Computed values

optB88-vdW run on Mo₃S₂Se₄ [Cm, monoclinic] finished: calculated band gap = 0.86 eV
r²SCAN+D3(BJ) run on AuAsSe [Pca2₁, orthorhombic] finished: average volume per atom = 23.1 Å^3/atom
HSE12 run on Lu2O2Se [P-3m1], (11-20) surface, 7.4 Å film finished: calculated lowest direct bandgap = 3.228 eV
HSE06 run on CuAlI4 [I-4], Si substituting for Al, 1 in 5 finished: calculated largest energy gap near the Fermi level = 1.618 eV, calculated HOMO-LUMO gap = 0.869 eV, net spin magnetic moment per cell = 1 Bohr magnetons, largest on-site spin moment = 0.214 Bohr magnetons
PET-MAD-S 1.6 (machine-learned potential) run on AgCu₂Y₃ [P4/mmm, tetragonal] finished: average volume per atom = 21.8 Å^3/atom
r²SCAN+rVV10 run on TiO₂-II, Ti-site Re, 1 of 8 replaced finished: net spin magnetic moment per cell = 3 Bohr magnetons, largest on-site spin moment = 1.544 Bohr magnetons
PBEsol run on V₄NbTi [F4̄3m, cubic] finished: DOS near E_F (about ±0.4 eV) = 1.575 states/eV per atom
EAM (force field) run on NiTiMg [P4/nmm, tetragonal] finished: Hill shear modulus = 23.70 GPa, E_Hill = 63.86 GPa, elastic tensor component C11 = 84.43 GPa, elastic tensor component C12 = 54.46 GPa, elastic tensor component C13 = 68.00 GPa, elastic tensor component C33 = 80.43 GPa
HSE06 run on Au₂PdHf [Pmmn, orthorhombic], neutral Hf antisite on the Au site, periodic cell with 32 atoms finished: DOS near E_F (about ±0.4 eV) = 0.338 states/eV per atom
rVV10 run on Al₂Se₃ [Cmc2₁, orthorhombic] finished: E_f = -0.81 eV per atom [experiment: Al2Se3 (phase not stated): formation enthalpy -135 kcal/mol (298 K)]
LDA run on Zn₃Cd₂Mg₃S₈ [Pm, monoclinic], Mg-site Sb (site 3 of 3), 1 of 6 replaced (remark: doubtful: it includes the strain energy of another functional's geometry) finished: substitutional energy = 4.41 eV
WC run on Pd₈SbTe₂, (100) surface slab, ~7 Å thick, indexed on the ordered crystal's axes, outermost Te replaced by S finished: DOS near E_F (about ±0.2 eV) = 0.520 states/eV per atom